Calculated properties

rhombohedral MgTi$_{2}$C (#166), neutral vacancy on the magnesium sublattice, 28-atom supercell, elemental reference states by PET-OMat-S (machine-learned potential) -> defect formation enthalpy ΔH$_{f}$ 1.50 eV
GeSiC (Cm), neutral Si vacancy (next to 1 C), 36-atom cell, from the pure elements by DFT (r2SCAN) -> defect formation enthalpy ΔH$_{f}$ 1.14 eV
Ge5Si3 (Pm), neutral Si vacancy (site 2 of 3), 32-atom cell, Ge-rich by DFT (PBEsol) -> defect formation enthalpy ΔH$_{f}$ 2.57 eV
cubic V$_{3}$W (#225), neutral vacancy on the vanadium sublattice (next to 4 V and 4 W), 32-atom simulation cell, W-rich chemical potentials by PET-OMAD-S (machine-learned potential) -> defect formation enthalpy ΔH$_{f}$ 2.92 eV
hexagonal Hf$_{3}$Rh$_{3}$Ni$_{2}$B (#189), neutral rhodium-on-nickel antisite, 27-atom supercell, elemental reference states by PET-OMat-S (machine-learned potential) -> defect formation enthalpy ΔH$_{f}$ -0.22 eV
tetragonal Ti$_{2}$Ta$_{2}$Co (#139), neutral vacancy on the tantalum sublattice, 25-atom supercell, elemental reference states by BEEF-vdW (remark: doubtful: it includes the strain energy of another functional's geometry) -> defect formation enthalpy ΔH$_{f}$ 1.75 eV
rhombohedral SrPdF$_{6}$ (#148), neutral vacancy on the fluorine sublattice, 32-atom supercell, elemental reference states by hybrid DFT (HSE06) (remark: doubtful: it includes the strain energy of another functional's geometry) -> defect formation enthalpy ΔH$_{f}$ 2.29 eV
rhombohedral Hf$_{2}$Mn$_{3}$Fe (#166), neutral manganese-on-hafnium antisite, 24-atom supercell, elemental reference states by MACE-MPA-0 (machine-learned potential) -> defect formation enthalpy ΔH$_{f}$ 1.43 eV